First-principles data

Compound & Space group & Case & Theory & Remark & Result & experiment \\
\hline
trigonal magnesium zinc oxide (MgZnO2) & P3m1 & superlattice with 1/1 periodicity & PBEsol+D3(BJ) & doubtful & hole mass (harmonic mean over directions) 0.743 m_e & - \\
orthorhombic silicon(IV) sulfide & - & - & r2SCAN+rVV10 & - & hole mass (harmonic mean over directions) 1.541 m_e & - \\
tetragonal zinc tin oxide (ZnSnO2) & P4mm & superlattice with 1/1 periodicity & LDA & - & hole mass (harmonic mean over directions) 0.999 m_e; highest zone-centre vibration of the computed cell 557.6 cm⁻¹ & - \\
galena (PbS) & Fm-3m & - & rev-vdW-DF2 & - & hole mass (harmonic mean over directions) 0.132 m_e & hole mass = 0.1 m_e \\
tetragonal Zn2SeTe & P-4m2 & - & PBE+D3(BJ) & - & hole mass (harmonic mean over directions) 0.186 m_e & - \\
SrO2 & I4/mmm & - & PBE+D3 & - & hole mass (harmonic mean over directions) 2.610 m_e & - \\
monoclinic AlGa3P2Sb2 & Cm & - & r2SCAN & - & hole mass (harmonic mean over directions) 0.181 m_e & - \\
tetragonal sodium silver chloride (NaAgCl2) & P4/mmm & superlattice with 1/1 periodicity & BLYP & doubtful & hole mass (harmonic mean over directions) 0.803 m_e & - \\
tetragonal lanthanum scandium aluminum oxide (La2ScAlO6) & P4/mmm & superlattice with 1/1 periodicity & r2SCAN & - & hole mass (harmonic mean over directions) 0.775 m_e & - \\
orthorhombic hafnium(IV) silicate (HfSiO4) & Cmmm & - & PBEsol & - & hole mass (harmonic mean over directions) 1.615 m_e & - \\
Ge2STe & Cm & - & LAK & doubtful & hole mass (harmonic mean over directions) 0.056 m_e & - \\
orthorhombic Al4GaInP2As4 & Pmm2 & superlattice with 1/1 periodicity & LDA & - & hole mass (harmonic mean over directions) 0.199 m_e & - \\
monoclinic indium gallium aluminum phosphide (InGaAl2P4) & Pm & superlattice with 1/1 periodicity & PBEsol & - & hole mass (harmonic mean over directions) 0.343 m_e & - \\
orthorhombic SrSeS & Cmmm & superlattice with 1/1 periodicity & PBEsol & - & hole mass (harmonic mean over directions) 0.738 m_e & - \\
WMoSe2S2 & P-6m2 & 2 + 2 superlattice & GFN1-xTB (tight binding) & doubtful: it relaxed to a cell whose proportions differ from the given one's by over 8% & hole mass (harmonic mean over directions) 1.087 m_e; shear modulus (Hill average) 33.10 GPa; Young's modulus (Hill average) 82.84 GPa; elastic constant C11 166.1 GPa; elastic constant C12 30.80 GPa; elastic constant C13 10.68 GPa & - \\
HfSn3Se4S4 & R-3m & 2 + 2 superlattice & r2SCAN & - & hole mass (harmonic mean over directions) 0.437 m_e & - \\
orthorhombic SnCsClBr2 & Pmmm & - & AM05 & - & hole mass (harmonic mean over directions) 0.391 m_e & - \\
monoclinic PdBrCl & Cc & superlattice with 1/1 periodicity & LDA & - & hole mass (harmonic mean over directions) 1.362 m_e; highest zone-centre vibration of the computed cell 320.4 cm⁻¹ & - \\
CsCl-type caesium bromide & - & - & TPSS & doubtful & hole mass (harmonic mean over directions) 1.085 m_e & - \\
monoclinic zinc cadmium mercury sulfide (ZnCdHg2S4) & Pm & superlattice with 1/1 periodicity & PW91 & - & hole mass (harmonic mean over directions) 0.174 m_e & - \\
Sb4S2TeSeI4 & Pm & 1 + 1 superlattice & PBE+D3(BJ) & doubtful & hole mass (harmonic mean over directions) 0.855 m_e & - \\
monoclinic Mo4SeTe7 & Pm & - & rev-vdW-DF2 & doubtful & hole mass (harmonic mean over directions) 2.038 m_e & - \\
rhombohedral lithium niobium bismuth oxide (Li2NbBiO6) & R32 & superlattice with 2/2 periodicity & PBE & - & hole mass (harmonic mean over directions) 4.690 m_e & - \\
rhombohedral lithium tantalum niobium oxide (Li2TaNbO6) & R3 & superlattice with 1/1 periodicity & PBEsol & - & hole mass (harmonic mean over directions) 2.086 m_e & - \\
monoclinic cesium silver gold oxide (Cs2AgAuO2) & C2/m & superlattice with 1/1 periodicity & PBE & doubtful & hole mass (harmonic mean over directions) 0.632 m_e & - \\
tetragonal Sr2SeS & P4/nmm & superlattice with 2/2 periodicity & PBE & - & hole mass (harmonic mean over directions) 0.470 m_e & - \\
tetragonal sodium lithium telluride (NaLiTe) & P4/nmm & - & LDA & - & hole mass (harmonic mean over directions) 0.449 m_e & - \\
tetragonal scandium aluminum indium nitride (Sc2AlInN4) & I-4m2 & superlattice with 1/1 periodicity & mBJ & - & hole mass (harmonic mean over directions) 0.729 m_e & - \\
monoclinic ZnCd3S2Se2 & Pm & - & mBJ & - & hole mass (harmonic mean over directions) 0.519 m_e & - \\
zinc-blende gallium mononitride & F-43m & - & PBEsol+D3(BJ) & - & hole mass (harmonic mean over directions) 0.357 m_e & GaN (phase not stated): hole mass = 0.6 m_e (4 K) \\
trigonal GaIn3Te2S2 & P3m1 & - & r2SCAN+D3(BJ) & - & hole mass (harmonic mean over directions) 0.339 m_e & - \\
rhombohedral silver metaniobate (AgNbO3) & R-3c & - & LAK & - & hole mass (harmonic mean over directions) 1.750 m_e & - \\